{"compound": "ZrB₂", "space_group": "P3̄m1", "system": "Pd dopant on a Zr site, 1 out of 18", "method": "r2SCAN", "lattice parameter along the a axis [Å]": 3.163, "length of lattice vector c [Å]": 3.553, "average distance from the dopant site to its 12 nearest neighbors [Å]": 2.568, "relative change in volume per atom [%]": -0.238}
{"compound": "Zr₆NbRh₅ (001)", "space_group": "Immm", "system": "13.7 Å thick layer", "method": "r2SCAN", "mean distance to the closest neighbouring atom [Å]": 2.777, "distance between the top and bottom atomic planes of the slab [Å]": 11.66, "minimum nearest-neighbour distance [Å]": 2.652}